Within r2SCAN+rVV10, a sheet of Ge2SeTe (space group Pmc21) (1 layer) (remark: doubtful: two programs disagree under rev-vdW-DF2) is found to have a lattice constant b of 4.452 Å.
Within r²SCAN, the (001) surface of Mg-Sc-Ga compound MgScGa (space group Pnma, no. 62) (slab thickness = 12.4 Å) is found to have a mean distance to the nearest neighbour of 2.765 Å, a distance between the film's outermost nuclei of 11.60 Å and a shortest distance between two atoms of 2.671 Å.
The (11-20) surface of ScZrN2 (scandium zirconium nitride) (space group R-3m, no. 166) (slab thickness = 11.2 Å) was studied in GGA-PBEsol (remark: doubtful), where its density of states within about 0.2 eV of the Fermi level equals 0.311 states/eV per atom.
Y2Ta2C3 (yttrium tantalum carbide) (space group P-1, no. 2) was studied in r2SCAN+SOC, where its density of states within about 0.4 eV of the Fermi level equals 0.388 states/eV per atom.
Within HISS, the Ir-Co compound Ir4Co5 (space group I4/mmm, no. 139) is found to have a density of states within about 0.2 eV of the Fermi level of 0.411 states/eV per atom, a spin polarisation near the Fermi level of 2.96 % and a largest spin moment on one atom of 2.251 μB.
Within r2SCAN+rVV10, Ca3Mn6S2I16 (space group Cm, no. 8) (middle impurity pair) is found to have a net spin moment of the cell of 28 μB, a largest spin moment on one atom of 4.623 μB and an interaction energy of the pair (negative for attraction) of 0.023 eV.
A film with its surfaces parallel to the (10-10) planes of Sc-Au-Sn compound ScAuSn (thickness ≈ 8 Å, indices referred to the ordered cell, Ag substituted for the outermost Au) was studied in HSE, where its computed band gap equals 0.00 eV.
Within optB88-vdW, the (11-20) surface of YAgSe2 (yttrium silver selenide) (space group P-3m1, no. 164) (slab thickness = 4.0 Å) is found to have a computed smallest direct gap of 1.585 eV.